formula  symmetry  case  functional  remark  result
clean (110) surface of RuAl  -  surface Ru atom (bonded to 8 Al and 6 Ru; 2.1 Å below the surface's top heavy atom; one of 8 alike)  RPBE ΔSCF on r²SCAN+rVV10 geometries  its lab check passed, but had no case like this; its calibration, in a metal, may not carry over  E_B(Ru 3d5/2) (E_F = 0, calibrated to one experimental line) 278.84 eV
B20 CoSi  P213  vacancy of Si  RPBE  not checked against measurements  minimum principal component of the elastic dipole tensor (positive = expansive) -3.1 eV; intermediate principal elastic dipole component (sign convention: positive = expansive) -3.1 eV; largest principal value of the elastic dipole tensor (positive for lattice expansion) -1.9 eV
hydrogen-passivated (2×1) reconstruction of the silicon (001) surface, outside the reaction site  -  reaction Si2H6(g) → Si2H5* + H* (dissociative adsorption; Si2H5 goes to the Ge atom and H to the Si atom) at the two atoms of one dimer (bare Si and bare Ge), periodic surface cell, 2.36 nm²  HSE06-D3(BJ)//r²SCAN+rVV10  r2SCAN+rVV10 missed its lab check on barriers  activation barrier from the adsorbed state 0.27 eV; E_TS relative to separated reactants -0.40 eV; reverse activation barrier E_a(rev) 2.05 eV; overall kinetic barrier (largest cumulative energy climb between any state and a later one) 0.27 eV
a shorted capacitor of tetragonal (P4mm) KNbO3 (001) between TiN(001) electrodes  -  17 cation planes thick, ending in KO, rock-salt TiN strained to fit the film, abrupt single-domain model, polarity named as it started, at the interface that the polarization points toward  r²SCAN+rVV10  not checked against measurements; the electrode is strained by up to 6.0%; the film lost most of its polarization as it relaxed  O(film)–Ti(electrode) contacts per unit interface area 6.3 per nm²; d_min(O_film–Ti_electrode) 1.76 Å; average O(film)–Ti(electrode) bond length 1.76 Å; K(film)–Ti(electrode) contacts per unit interface area 31.7 per nm²; d_min(K_film–Ti_electrode) 3.03 Å; average K(film)–Ti(electrode) bond length 3.43 Å